scalar-relativistic ωB97M-V gives an isolated pair of neutral Ne and Na atoms (lowest electronic state found, head-on collision, by centre-of-mass energy) (remark: not checked against measurements) a r_min(E = 1 eV) of 1.768 Å, a r_min(E = 3 eV) of 1.514 Å, a r_min(E = 10 eV) of 1.258 Å, a r_min(E = 30 eV) of 1.033 Å, a r_min(E = 100 eV) of 0.744 Å and a r_min(E = 300 eV) of 0.4976 Å.

scalar-relativistic ωB97M-V gives a single gas-phase pair of neutral Xe and Pt atoms (lowest-energy state found, zero impact parameter, as a function of c.m. collision energy) (remark: not checked against measurements) a r_min(E = 300 eV) of 1.031 Å, a r_min(E = 1000 eV) of 0.773 Å and a r_min(E = 3000 eV) of 0.569 Å.

scalar-relativistic MP2 predicts that a single gas-phase pair of neutral Rh and Pd atoms (lowest-energy state found, zero impact parameter, as a function of c.m. collision energy) (remark: not checked against measurements) has a r_min(E = 30 eV) of 1.396 Å, a r_min(E = 100 eV) of 1.148 Å, a r_min(E = 300 eV) of 0.919 Å and a r_min(E = 1000 eV) of 0.696 Å.

scalar-relativistic CCSD(T) gives an isolated pair of neutral Rh and Te atoms (lowest electronic state found, head-on collision, by centre-of-mass energy) (remark: not checked against measurements) a r_min(E = 1 eV) of 1.903 Å, a r_min(E = 3 eV) of 1.827 Å, a r_min(E = 10 eV) of 1.674 Å, a r_min(E = 30 eV) of 1.478 Å and a r_min(E = 100 eV) of 1.222 Å.

scalar-relativistic r²SCAN gives a single gas-phase pair of neutral Ni and Sr atoms (lowest-energy state found, zero impact parameter, as a function of c.m. collision energy) (remark: not checked against measurements) a r_min(E = 1000 eV) of 0.593 Å and a r_min(E = 3000 eV) of 0.412 Å.

scalar-relativistic ωB97M-V predicts that an isolated pair of neutral Al and Tc atoms (lowest electronic state found, head-on collision, by centre-of-mass energy) (remark: not checked against measurements) has a r_min(E = 1 eV) of 1.783 Å, a r_min(E = 3 eV) of 1.677 Å, a r_min(E = 10 eV) of 1.489 Å, a r_min(E = 30 eV) of 1.263 Å, a r_min(E = 100 eV) of 0.995 Å and a r_min(E = 300 eV) of 0.747 Å.

scalar-relativistic PBE0 predicts that an isolated pair of neutral Ga and I atoms (lowest electronic state found, head-on collision, by centre-of-mass energy) (remark: not checked against measurements) has a r_min(E = 1000 eV) of 0.652 Å and a r_min(E = 3000 eV) of 0.4639 Å.

scalar-relativistic r²SCAN gives a single gas-phase pair of neutral Ca and Pb atoms (lowest-energy state found, zero impact parameter, as a function of c.m. collision energy) (remark: not checked against measurements) a r_min(E = 300 eV) of 0.894 Å, a r_min(E = 1000 eV) of 0.646 Å and a r_min(E = 3000 eV) of 0.4541 Å.